Computed values

We ran r²SCAN+D3(BJ) on an Au_Cu[0] center in Mg3Y3AuCu2 [P31m] (27 atoms/cell) and found that its density of states within about 0.4 eV of the Fermi level is 0.788 states/eV per atom.